DFT-r2SCAN gives PtPbO₂ in Imma, no. 74 an electron effective mass of 0.80 m₀. r²SCAN+U+rVV10 predicts that ScMnTlBr₆ in P-31c, no. 163 has an electron effective mass of 4.30 m₀. DFT-r2SCAN predicts that HfRbCs₂OF₅ in I4mm, no. 107 has an electron effective mass of 0.48 m₀. DFT-r2SCAN predicts that AgSb₂O₆ in C2/m, no. 12 has an electron effective mass of 1.50 m₀. DFT-r2SCAN gives Ag₂BaSiSeS₃ in Cm, no. 8 an electron effective mass of 0.25 m₀. DFT-r2SCAN predicts that RhSrSbO₆ in P312, no. 149 has an electron effective mass of 32.00 m₀. r²SCAN+rVV10 gives PaCs₂Cl₆ in Fm-3m, no. 225 an electron effective mass of 10.00 m₀. r²SCAN+rVV10 gives C28H18N4O8Zn2 in P-1 an electron effective mass of 5.10 m₀. r²SCAN+rVV10 predicts that GaScSr₂Se₅ in Cmc2₁, no. 36 has an electron effective mass of 0.36 m₀. r²SCAN+U predicts that V2(PO4)(P2O7) in P-1 has an electron effective mass of 25.00 m₀. DFT-r2SCAN gives NaBeZnAs2 in C2/m an electron effective mass of 0.41 m₀. DFT-r2SCAN predicts that Pb₂Rb₂CsF₇ in C2/m, no. 12 has an electron effective mass of 0.77 m₀. DFT-r2SCAN predicts that K2CuPt2O6 in C2/m has an electron effective mass of 33.00 m₀. DFT-r2SCAN gives Na₂Al₂O₇B₂ in P-31c, no. 163 an electron effective mass of 0.54 m₀. r²SCAN+rVV10 predicts that C18H16BrN in P-1 has an electron effective mass of 2.60 m₀. DFT-r2SCAN gives SnZnAsP in I2₁2₁2₁, no. 24 an electron effective mass of 0.07 m₀.